First-principles data

Compound, Symmetry, System, Method, Remark, Result
bare 2×2 adatom–rest-atom reconstructed (111) face of Si, -, "Cl atom (bonded to Si of the surface) of reacted SiH2Cl2 (split into ClH2Si (on Si) and Cl (on Si)), θ = 0.65 nm⁻²", PBEsol ΔSCF on r²SCAN+rVV10 geometries, "its lab check passed, but had no case like this; the real surface's full reconstruction is left out; other products may be lower", "Cl 2p3/2 binding energy (referenced to the vacuum level of the adsorbate-free surface, calibrated to one measured line) 203.75 eV"
H loss from Ta(CH₃O)₄(NH₂)* to give Ta(CH₃O)₄(NH)* and H* on the N-terminated (101̄1) facet of epsilon-TaN, -, -, harmonic transition-state theory on optB88-vdW//rev-vdW-DF2, the same calculation in rev-vdW-DF2 missed its lab check on barriers; a bond is so stretched that an adsorbate may be little more than its pieces, "log10(k_1/s⁻¹), forward step, T = 200 °C 3.3; log10(k_1/s⁻¹), forward step, T = 300 °C 5.1; log10(k_1/s⁻¹), forward step, T = 400 °C 6.4"
the reaction Rh(C2H4)2(Cp)* → Rh(C2H4)(Cp)* + C2H4* on Rh(100), -, -, RPBE//rev-vdW-DF2, "an adsorbate's ring lies on the surface, and has nearly left its metal; an earlier saddle may be higher", forward activation barrier from the adsorbed reactant 0.23 eV
aqueous cleavage of the Si-N bond of Si(OPO(OH)2)(OH)2-NHSiH3 (a cluster model of nitride in phosphoric acid) by H3PO4 with H3O⁺, -, "3 extra explicit H2O, [preassociated etchant] = 1 M, associative mechanism", r²SCAN-D4/SMD//B3LYP-D4, this method missed its lab check; ωB97M-V's Si-N barriers are far below those from measured etch rates, "activation free energy at 25 °C (largest rise from the reactants or any earlier minimum) 25.5 kJ/mol; log10 k (Eyring, per bond, k in s⁻¹, 25 °C, 1 M preassociated etchant) 8.3"
HfO2, Pca21, "Al on Hf's site next to Ta on Hf's site, in its lowest form at each charge", DD-r²SCAN, the supercell may bias an open shell's anisotropy; not checked against measurements, "lowest of the three principal elastic dipole components, charge -1, Fermi level pinned to the VBM (positive = lattice dilation) -10.1 eV; middle principal elastic dipole moment at charge -1, Fermi level at VBM (sign convention: positive expands the crystal) -7.4 eV; P_1 in the -1 charge state for E_F = E_v (elastic dipole principal values ordered P_1 ≥ P_2 ≥ P_3, positive for dilatation of the crystal) 2.6 eV"
aqueous [Hg(C2H3O2)(OH)(H2O)2], -, "seesaw, singlet, ligand bound by 1 carboxyl O; ligand, in any protonation state: acetate", ωB97M-V/SMD//B3LYP-D4 with 12 explicit outer waters, -, net IAO charge on the outer-sphere waters -0.04 e
ferroelectric lithium tantalate, -, "vanadium substituting for Ta, at the chemical-potential limit giving the lowest formation energy, Δμ(V) = -6.2 eV, Δμ(Ta) = -8.15 eV (elemental references)", r²SCAN with HSE06 band edges, not checked against measurements, formation energy in the -3 charge state with the Fermi level at the valence band maximum 12.40 eV; formation energy (E_F = E_g/2) 0.67 eV
N vacancy near the interface of SiO₂ deposited on the polar faces of GaN, -, "d = 5.9 Å from interface 2 into GaN, (0001̄) N-face of GaN abutting SiO₂, NN: 4 Ga", DFT-r2SCAN, one site in one model; shallow levels aren't counted, equilibrium charge state with E_F = E_VBM of GaN 1 e; most stable defect charge when the Fermi energy is at the bottom of the GaN conduction band 0.00 e
"ZrSSe over ZrS₂ (Se, Zr and S planes from the bottom up) under AbC AbC-to-AbC BcA sliding", -, "stacking written from the bottom layer up, anion sites capitalized, lattice mismatch fully accommodated by strain", r²SCAN+rVV10, not checked against measurements, interlayer binding energy in AbC AbC stacking 17.32 meV Å⁻²; sliding barrier out of AbC AbC stacking 27.35 meV per unit cell; area-normalized sliding barrier from AbC AbC stacking 2.301 meV Å⁻²; ΔE_slide out of AbC BcA stacking 4.01 meV per unit cell; peak interlayer shear stress out of AbC AbC stacking 440 MPa
YAG (YAG), Ia3̄d, "Ir substituting for Al (Ir_Al), substitutional site 16a, coordination number 6 with O ligands, mean bond length at the site 1.92 Å", G0W0 from r²SCAN + r²SCAN relaxation energies, "spin-orbit coupling matters here, and is left out; less sure for a partly filled d or f shell; the host's gap may be too narrow; not converged with the cell's size; not checked against measurements", transition level ε(1+/0) measured from the VBM 3.13 eV
"aqueous cleavage of the Sn-O bond of Sn(OH)3-OGa(OH)2(H2O) (a cluster model of an oxide of In, Ga, Zn or Sn, such as IGZO or ITO) by oxalic acid", -, "3 additional explicit waters, etchant concentration 1 mol/L, via initial coordination of the entering group to the metal", LC-ωPBE-D3(BJ)/SMD//B3LYP-D4, "this method missed its lab check; includes the metal's uptake of water; the metal may hold too few waters; forms with a further bridge, which can be much lower, were left out", "relative Gibbs energy of the pre-reactive complex (25 °C, separated reactants as zero) -75.4 kJ/mol; G_rel of the 1st TS (forming Sn–O bond, 25 °C, zero at separated reactants) -53.5 kJ/mol; Gibbs energy at 25 °C of the second transition state, where the tin–oxygen bond forms, referenced to infinitely separated reactants -59.6 kJ/mol; ΔG of the second intermediate vs. separated reactants (bond intact, new ligand other than H2O on the metal, 25 °C) -127.3 kJ/mol"
the gas-phase protolysis ZrCl4 + CH3C(O)OH → Zr(CH3C(O)O)Cl3 + HCl, -, -, CCSD(T)//ωB97X-D3(BJ), "the same calculation in ωB97M-V missed its lab check on activation energies; its basis overbinds saddles with such heavy atoms, so the barrier is probably too low", enthalpy barrier at 298 K with respect to the free reactants on the singlet potential energy surface -2.6 kJ/mol